{"formula": "PdPt5Cu2", "sg": "I4/mmm", "xc": "r²SCAN", "volume [Å3/atom]": 14.3}
{"formula": "B20 RuGe", "sg": "P213", "case": "+2.25% biaxial strain in the (111) plane, other dimensions held", "xc": "r²SCAN", "mean NN distance [Å]": 2.465, "shortest Ru nearest-neighbour distance [Å]": 2.443, "longest center-to-vertex distance in the Ru coordination polyhedron [Å]": 3.039}
{"formula": "dolomite CaMgC2O6", "xc": "PET-OMAD-S (machine-learned potential)", "orientation-averaged phonon thermal conductivity at room temperature [W/mK]": 5.894, "lattice thermal conductivity perpendicular to the c axis at room temperature [W/mK]": 6.101, "c-axis lattice thermal conductivity at room temperature [W/mK]": 5.479, "average κ_L at room temperature (isotopically pure) [W/mK]": 5.926, "experiment": "thermal conductivity = 5.5 W/(m K) (dolomite, polycrystal, 298 K), thermal conductivity = 4.7 W/(m K) (dolomite, single crystal, in the basal plane, 298 K), thermal conductivity = 4.3 W/(m K) (dolomite, single crystal, along c, 298 K)"}
{"formula": "MgZn3O4", "sg": "Pm", "xc": "HSE", "volume [Å3/atom]": 11.9}
{"formula": "graphite (C)", "sg": "P63/mmc", "case": "+2% [1-100] uniaxial strain", "xc": "r2SCAN+rVV10", "lowest optical phonon frequency at Γ (imaginary shown as negative) [cm-1]": 45.66}
{"formula": "YCuSe2", "sg": "R-3m", "xc": "TASK", "directionally averaged hole effective mass (harmonic mean) [m₀]": 0.608}
{"formula": "AgAuO2", "sg": "Cmcm", "case": "lattice fixed to that of NaAuO2", "xc": "HSE", "calculated E_g [eV]": 1.54}
{"formula": "WZrSi2", "sg": "P21/m", "xc": "HSE", "formation energy from the elements [eV per atom]": -0.45}
{"formula": "AuNi2Zn", "sg": "I-4m2", "xc": "HISS", "N(E) within ~0.2 eV of E_F [states/eV per atom]": 0.374, "average v_F [10⁵ m/s]": 6.673}
{"formula": "HfSi3CGe3", "sg": "R3m", "xc": "GGA-PBEsol", "lowest optical phonon frequency at Γ (imaginary shown as negative) [cm-1]": 49.04}
{"formula": "ordered In0.25Al0.75P0.75Sb0.25", "sg": "Pmm2", "case": "+3% biaxial strain in (001), no Poisson relaxation", "xc": "DD-PBE0", "calculated E_g [eV]": 1.53}
{"formula": "CrPt2Ni", "sg": "P4/mmm", "xc": "r²SCAN", "volume [Å3/atom]": 13.7}